1. tetragonal Ti2N [P42/mnm, tetragonal], V_Ti–Br complex, Br coordinated by 4 N and 5 Ti: PBEsol on rescaled r2SCAN geometries (remark: not checked against measurements) vacancy trapping energy of interstitial bromine neglecting zero-point energy (positive when trapping is favorable) 3.51 eV, zero-point-corrected vacancy binding energy E_bind of interstitial Br (ZPE from r2SCAN, positive when binding is favorable) 3.52 eV
2. aqueous cleavage of the Si-O bond of Si(OH)3-OB(OH)3⁻ (a cluster model of borosilicate glass) by two HF, 3 additional explicit water molecules, 1 M preassociated etchant, associative pathway: B3LYP-D4/C-PCM (remark: this method missed its lab check) Gibbs free energy increase at 25 °C between the two points that define the ωB97M-V barrier 77.7 kJ/mol
3. HfO2(001) (monoclinic, hydroxylated, bridging OH at 7.6 nm⁻²), N atom (in C8H25N4Sn; bonded to 2 C and Sn) of reacted Sn(NMe2)4 (turned into C8H25N4Sn (with H from the slab, on Hf and O)), θ = 0.95 nm⁻²: r2SCAN ΔSCF on r2SCAN+rVV10 geometries (remark: not checked against measurements; other products may be lower) ΔBE(N 1s) relative to N bound to 2 C and Sn in TDMASn vapor -0.36 eV, initial-state component of the N 1s chemical shift with respect to N with one Sn and 2 C neighbours in tetrakis(dimethylamido)tin(IV) vapour 0.49 eV, final-state (screening) part of the N 1s shift relative to N bonded to 2 C and Sn in gaseous Sn(NMe2)4 -0.85 eV
4. alpha-Al2O3, Zn substituting for Al adjacent to Zn substituting for Al, minimum-energy configuration at every charge state: DD-r2SCAN (remark: not checked against measurements) relaxation volume in charge state 0 11.1 Å3
5. rs-AlN with 16.7 cation% Y, unstressed, disorder represented by a single Al40Y8N48 quasirandom cell: HSE06 on r2SCAN+rVV10 geometries (remark: the same calculation in r2SCAN+rVV10 missed its lab check) relative energy with respect to the wurtzite phase 322.1 meV per formula unit
6. cubic BAs [F-43m, cubic], biaxial tension, εxx = εyy, σzz = 0, z ⊥ (111): r²SCAN in-plane normal stress in the [1-10] direction at the highest stress (tensile positive, compressive negative) 27.8 GPa, normal stress along the in-plane direction transverse to [1-10] at the highest stress (tensile positive, compressive negative) 27.8 GPa, shortest B–As bond length at peak stress among bonds present in the unstrained crystal 2.06 angstrom, max. B-As interatomic distance at max. stress (zero-strain neighbor list) 2.39 angstrom
7. amorphous Ga-Zn mixed oxide with a molar Ga-to-Zn ratio of 1:2, O atom (bonded to 1 Ga and 3 Zn; to 1 Ga and 2 Zn without the defect; 3.54 Å from the defect) at an O vacancy with one H 2.1 Å away (charge +1; as H on metal; the missing O was bonded to 3 Ga; the metals nearest to the vacant site are Ga at 1.9 Å, Ga at 2.2 Å, Ga at 2.4 Å, Zn at 2.6 Å and Zn at 2.7 Å): LAK on r2SCAN geometries (remark: such values missed their lab check; a learned potential made the glass) ¹⁷O quadrupole coupling constant (C_Q) 2.76 MHz
8. process Al(Me-amd)(CH3)2_ad → Al(Me-amd)(CH3)_ad + CH3_ad on the Al/Ru-terminated RuAl(110) slab, Me-amd: N,N'-dimethylacetamidinate: rev-vdW-DF2 (remark: this method puts whole depositions too far uphill) ΔE_rxn (species adsorbed separately) -0.29 eV
9. 4H-SiC(0001) surface with 1 ML OH (one per outermost Si atom), ordered monolayer of the aminosilane C14H16F17NSi (O-H* + R-SiMe2(NMe2) → O-SiMe2R* + HNMe2, R = 1H,1H,2H,2H-perfluorodecyl): BEEF-vdW on rev-vdW-DF2 geometries (remark: this kind of calculation missed its lab check; on the hexagonally stacked one of this polytype's two terraces; at one density or more, the reference surface relaxed to a lower form) surface coverage that minimizes the energy per molecule (out of 2.04, 2.44 and 3.05) 2.04 molecules/nm²
10. rutile SnO2 [P42/mnm, tetragonal], Mn substituting for Sn, charge 0, spin 3/2, about D2h symmetry: PBEsol on HSE06 geometries net unpaired spin on all manganese atoms combined 2.77 electrons, net unpaired spin on all oxygen atoms combined 0.20 electrons, net unpaired spin on all tin atoms combined 0.03 electrons
11. reactant adduct in the vapor-phase ligand-exchange step TaHCl4 + BH3 → TaH2Cl3 + BH2Cl, singlet state: r2SCAN-D4//ωB97X-D3(BJ) (remark: not checked against measurements) enthalpy relative to the separated reactants at 298 K -145.4 kJ/mol
12. a single Al adatom at a B step (with a triangular microfacet) of Ru(0001): RPBE adatom energy at the step bottom relative to the terrace -0.686 eV
13. N2H4 coadsorbed with EtCp on Rh(211) (EtCp preadsorbed at 1.7 nm⁻²), periodic surface cell of 1.78 square nanometres: optB88-vdW//rev-vdW-DF2 (remark: the same calculation in rev-vdW-DF2 missed its lab check on clean surfaces) chemisorption or physisorption energy (negative if bound) -1.45 eV
14. fluorinated bixbyite Y2O3(111), with 9.3 F per nm², recoil ejection of O from the surface, 10.97 eV primary knock-on atom O, 0.35 Å deeper than the outermost atom, 3 O–Y bonds to the slab, directed along the normal toward vacuum, 1.94 nm² cell, 0 K, one simulation: r2SCAN molecular dynamics largest force drawing O back toward the surface 5.08 eV/Å, height of the O atom above its initial position when the force peaks 1.16 angstrom, exit angle relative to the surface normal as the oxygen breaks free 13 °, lateral kinetic energy of the O atom as it clears the surface 0.08 eV, instantaneous kinetic energy of the substrate atoms as the O breaks clear 0.30 eV, maximum atomic displacement in the slab as the O atom clears the surface 0.24 angstrom
15. CHCC(a) → CCC(a) + H(a) on CoSi2(110)-Co/Si: rev-vdW-DF2 (remark: this method missed its lab check) reaction barrier measured from the adsorbed reactant 1.44 eV
16. inward diffusion of N at the Al/Ni-terminated NiAl(110) surface, the most weakly bound atom of an adsorbed layer of 10.0 N atoms/nm² (7 per cell), with the others left on the surface, from its most stable site up to 2.15 Å deep to that 2.15 to 4.3 Å deep: RPBE on rescaled rev-vdW-DF2 geometries (remark: not checked against measurements; the layer reconstructs the surface, and other reconstructions may be lower) overall activation barrier Ea (not ZPE-corrected) 0.32 eV
17. amorphous 2:1:3 indium-gallium-zinc oxide, O atom (bonded to 2 In, 1 Ga and 1 Zn at 1.89 to 2.25 Å), quenched structure 4, no defects: HSE06 on r2SCAN geometries (remark: such values missed their lab check; a learned potential made the glass) ¹⁷O quadrupole coupling constant (C_Q) -4.24 MHz
18. clean Co(0001), In atom (bonded to 3 Co of the surface) of reacted InCl3 (split into In (on Co) and 3 × Cl (on Co)), θ = 1.19 nm⁻²: r2SCAN on r2SCAN+rVV10 geometries (remark: other products may be lower) ground-state q_Bader(In) 0.45 e, atoms-in-molecules (AIM) charge on In with the core vacancy present and its charge counted 0.48 e, local spin magnetic moment on In in the ground state -0.11 μB, local spin moment ms(In) with the core hole present -0.19 μB, Bader electrons gained by the adsorbate upon core-hole creation (overestimates the charge transfer) 0.97
19. β-Ga2O3 [C2/m], Zn on Ga's site next to interstitial Li, charge +1, spin 1/2, on the Ga site with 4 O at a mean 1.84 Å, about C1 symmetry, nucleus: O with 2 Ga at 1.90 to 2.01 Å and 1 Zn at 1.92 Å, with the most spin: r2SCAN on HSE06 geometries ¹⁷O nuclear quadrupole coupling e²Qq/h -6.19 MHz, ∫(ρ↑ − ρ↓) dV over the atom's Voronoi cell 0.550 electrons
20. clean Pt(111), C atom (bonded to 2 H and C, and to Pt of the surface; one of 2 alike) of intact adsorbed C2H4, θ = 0.94 nm⁻²: RPBE ΔSCF on r2SCAN+rVV10 geometries binding energy of the C 1s photoemission line (zero at the Fermi level, calibrated using one measured line) 283.38 eV
21. wurtzite GaN [P63mc], vacancy of Ga next to interstitial F, net spin 1 μB at charge +1 and 2 μB at charge 0: HISS (remark: the spin is unsure; may be a broken-symmetry spin state; the same atoms are lower as another defect; such values missed their lab check) FWHM at 0 K of the luminescence from electron capture by a centre of charge +1 0.42 eV, PL FWHM (0 K, hole capture, initial charge 0) 0.44 eV
22. reaction Ni(acac)2(g) + 5 AlH(CH3)2(g) → NiAl3(s) + 2 Al(acac)(CH3)2(g) + 5/2 H2(g) + 6 CH3(g), acac: acetylacetonate: optB88-vdW//rev-vdW-DF2 (remark: this method missed its lab check, putting depositions too far uphill) electronic energy of reaction 2.53 eV, Gibbs free energy of reaction at 200 °C and 1 bar partial pressure of each gas 0.01 eV, Gibbs free energy of reaction at 300 °C and 1 bar partial pressure of each gas -0.44 eV, Gibbs free energy of reaction at 400 °C and 1 bar partial pressure of each gas -0.88 eV
23. 1-dimethylamino-2-propoxide ligand loss from Al(C2H5)(dmap)* on Al-terminated Ni2Al3(10-11), leaving Al(C2H5)* and dmap* on the surface, dmap: 1-dimethylamino-2-propoxide: rev-vdW-DF2 (remark: DFT didn't follow the whole path) length of the breaking Al-O bond in the transition state 2.64 angstrom, TS imaginary mode frequency with a frozen slab (absolute value) 128 1/cm, ΔE_ZPE‡ for the forward reaction -0.04 eV
24. amorphous 1:1:4 indium-gallium-zinc oxide, In atom (bonded to 6 O; 3.84 Å from the defect) at an O vacancy with one H 3.0 Å away (charge -1; as H on metal; the missing O was bonded to 1 In and 2 Zn; the metals nearest to the vacant site are In at 1.5 Å, Zn at 1.7 Å, Zn at 2.6 Å, Ga at 3.1 Å and Zn at 3.1 Å): HSE06 on r2SCAN geometries (remark: such values missed their lab check, which had only other elements; a learned potential made the glass; metals trap two of the electrons, and in HSE06 such forms are almost never as stable as charge +1) ¹¹⁵In NMR quadrupolar coupling parameter C_Q 103 MHz
25. TiO2 (anatase, 16 f.u.) with Ti partially replaced by 2 Y and 1 Mo, space group P1, fully optimized lattice, most stable atomic arrangement found, axes referred to ideal anatase with a ≤ b: GGA-PBEsol (remark: not checked against measurements; the cell is polar, so this may be a frozen ferroelectric's response; includes local shifts around the defects) P_ionic from formal oxidation states 7.7 μC/cm2
26. bixbyite In2O3 [Ia-3], Ga on In's site next to Mo on In's site, charge +3, on the In site with 6 O at 2.13 to 2.23 Å: r²SCAN Bader charge on a single O atom at 1.1 Å from the defect centre -1.07 e, Bader charge of one O atom 2.5 Å from the defect center (lower value of the 2 types at that distance) -1.27 e, net Bader charge of one oxygen atom located 2.5 Å from the center of the defect, for the higher-valued of 2 kinds of site there -1.15 e, Bader charge of one O atom 2.6 Å from the defect center (lower value of the 2 types at that distance) -1.28 e, net Bader charge of one oxygen atom located 2.6 Å from the center of the defect, for the higher-valued of 2 kinds of site there -1.13 e, Bader charge on a single O atom at 2.7 Å from the defect centre -1.28 e
27. gaseous Pt(OH)F5: PBE0-D3(BJ)//ωB97X-D3(BJ) (remark: the singlet is spin-contaminated, so the true gap may be twice this; strong spin-orbit coupling is left out) spin-state splitting (singlet minus triplet) 11.3 kJ/mol
28. amorphous Ga-Zn mixed oxide with a molar Ga-to-Zn ratio of 2:1, O atom (of those within 4 Å) whose 1s level changes most at an O vacancy (charge 0): r2SCAN with a full core hole (remark: such values missed their lab check; a learned potential made the glass; some sites include a lasting rearrangement of the glass) standard deviation (1σ) of the O K-edge absorption centroid shift over 32 sites 0.17 eV, site-averaged oxygen K-edge X-ray absorption centroid shift (11 sites bonded to 2 gallium and 1 zinc atoms, each referenced to the same atom without the defect) 0.11 eV, per-atom defect-induced shift of the O K-edge centroid, averaged over the 13 O sites coordinated by 3 Ga 0.02 eV, site-averaged oxygen K-edge X-ray absorption centroid shift (3 sites bonded to 1 gallium and 3 zinc atoms, each referenced to the same atom without the defect) -0.20 eV
29. reactant-side complex (gas-phase protolysis, WO(OH)3Cl + H2O → WO(OH)4 + HCl), singlet state: r2SCAN-D4//ωB97X-D3(BJ) (remark: not checked against measurements) enthalpy relative to the separated reactants at 298 K -53.6 kJ/mol
30. the reaction SiBrI* → SiI* + Br* on Si/Ti-terminated C54-TiSi2(131) (axes a < b < c): RPBE//rev-vdW-DF2 (remark: not checked against measurements; a bond is so stretched that an adsorbate may be little more than its pieces) ΔE_rxn (species adsorbed separately) -0.59 eV
31. a 6-layer stack of MoS2 in AbA BcB CaC AbA BcB AbA stacking, sites lettered from the bottom, anions in capitals: HSE06 on r2SCAN+rVV10 geometries (remark: not checked against measurements) ΔV (electrostatic potential averaged over atomic sites, layer 2 − layer 1, counted from the bottom) -43.1 mV, ΔV (electrostatic potential averaged over atomic sites, layer 3 − layer 2, counted from the bottom) -51.3 mV, ΔV (electrostatic potential averaged over atomic sites, layer 4 − layer 3, counted from the bottom) -51.8 mV, ΔV (electrostatic potential averaged over atomic sites, layer 5 − layer 4, counted from the bottom) -50.8 mV, ΔV (electrostatic potential averaged over atomic sites, layer 6 − layer 5, counted from the bottom) 42.1 mV
32. amorphous In-Zn mixed oxide with a molar In-to-Zn ratio of 1:1, O atom (bonded to 4 Zn at 1.94 to 2.03 Å), quenched structure 6, no defects: HSE06 on r2SCAN geometries (remark: such values missed their lab check; a learned potential made the glass) ¹⁷O quadrupole coupling constant (C_Q) 2.95 MHz